Crystal  Case  Functional  Remark  Result
(110) face of GaP with no preadsorbed species  etch step *GaBr2 + Br2(g) → *GaBr2-Br + Br (on 1 P), where Br is shared with Ga (Br2 splitting its Br-Br bond; once the site has reacted with 2 Br2), lateral cell size: 1.25 nm²  HSE06-D3(BJ)//r2SCAN+rVV10  not checked against measurements; a barrierless path may exist; a higher saddle may lie on the way; a lower path may exist; the molecule first splits at other atoms; the saddle covers only a later part of the step; the saddle covers only part of the step  reverse activation energy 0.01 eV
Si(100)-(2×1), with one Cl on each dimer atom  etch step Cl(g) → Cl (on its neighbour Si), with the surface's C-Si (the named bond) parted (the first reaction of Cl• near the C-Si dimer bond of (*Si)2(*SiCl)CCl; C in place of the reacting Si atom), 1.18 nm² cell  HSE06-D3(BJ)//r2SCAN+rVV10  this method missed its lab check on barriers; another bond may react more easily; its electronic state is in doubt; semilocal DFT tends to lower or remove radicals' barriers; the etchant has already bound at the start; the saddle covers only part of the step; the saddle may be that of another motion  reverse activation energy 2.10 eV
β-Si3N4(0001) with surface densities of 6.0 NH2/nm² and 6.0 NH/nm²  etch step (*N)2(*NH)Si(NH2) + HF(g) → (*N)(*NH)SiF(NH2) + *NH (HF breaking the Si-N back bond (to *N)), in-plane supercell area: 1.50 nm2  ωB97M-V//r2SCAN+rVV10 with a CCSD(T) cluster correction  r2SCAN+rVV10 missed its lab check on barriers; a higher saddle may lie on the way  reverse activation energy 1.26 eV
(101) surface of α-cristobalite SiO2 with 4.9 Q³ silanols per nm²  reaction O-SiH2(NEt2)* + N2H4 → O-SiH2(NHNH2)* + HNEt2 (co-reactant's ligand exchange; following O-H* + SiH2(NEt2)2 → O-SiH2(NEt2)* + HNEt2; the grafted Si is bonded to one O of the surface), computational cell spanning 1.63 nm^2  HSE06-D3(BJ)//r2SCAN+rVV10 with a ωB97M-V cluster correction  r2SCAN+rVV10 missed its lab check on barriers; a higher saddle may lie on the way; the by-product is still bonded  backward activation energy from the adsorbed product complex 0.10 eV
chlorinated (110) surface of rutile TiO2 bearing 2.6 Cl/nm² at terminal sites and 2.6 Cl/nm² at bridging sites  etch step *TiCl + HF(g) → *TiCl-F + H (on 1 O) (HF splitting its H-F bond), in-plane supercell area: 1.15 nm2  RPBE//r2SCAN+rVV10  not checked against measurements; a barrierless path may exist; a higher saddle may lie on the way; includes the strain of a crowded layer; other bonds change too; sensitive to the slab's thickness; the product isn't quite the equation's; the saddle covers only a later part of the step; the saddle covers only part of the step; the saddle may be that of another motion  reverse activation energy 0.47 eV
otherwise H-terminated 3C-SiC(001)-(2×1) surface  reaction NH2* → NH* + H* (decomposition of an adsorbed fragment; the group's H moves to a surface Si atom that is bonded to its site) at the two atoms of one dimer (Si-NH2 and bare Si), 1.52 nm² simulation cell  r2SCAN+rVV10  this method missed its lab check on barriers; other bonds change too; the reference surface relaxed to a lower form  reverse activation energy 0.61 eV
regular silicon–oxygen bond near the interface of amorphous SiO2 on β-Ga2O3(-201)  1.7 Å into the amorphous SiO2 from interface 1, total charge 0, reaction: Si-O + H2 → Si-H + H-O  RPBE  one path at one site in one model; the bonds that change differ from those named; an end point may not be fully relaxed; more than one step, with one saddle converged; not checked against measurements  reverse activation energy 1.45 eV
normal Si–Si bond in the vicinity of the Si(001)-SiO2 interface (model no. 2)  1.9 Å into the Si from interface 1, total charge 0, reaction: Si-Si + HF → Si-F + H-Si  DFT-r2SCAN  one path at one site in one model; an end point may not be fully relaxed; not checked against measurements  reverse activation energy 2.38 eV